Computed values

Formula & Case & Method & Remark & Lower-bound estimate of the decadic logarithm of the uptake-rate ratio of oxidised TiN to HfO$_{2}$ at 250 °C & Upper limit of the common logarithm of the ratio of the uptake rate on oxidized TiN to that on HfO$_{2}$ at 250 °C \\
\hline
TiN(111) with a full O layer on the sites of the next N layer and one third of the O terminated by H, versus amorphous HfO$_{2}$ (6.7 OH/nm²) & initial uptake of MoO2Cl2 after the inhibitor (dimethylamino)trimethylsilane (100 Pa; a full layer wherever it stays), precursor gas at 10 Pa & transition-state theory on rev-vdW-DF2//r2SCAN+rVV10 (no better than guessing on published processes) & this method missed its lab check on sticking probabilities; first steps on ideal surfaces, not a film's selectivity; one patch of a glass that a learned potential made; the limits are for a further step that takes 1 s or no time; this approach missed its lab check on selectivity; uptake on oxidised TiN is rough & 2.2 & 5.0 \\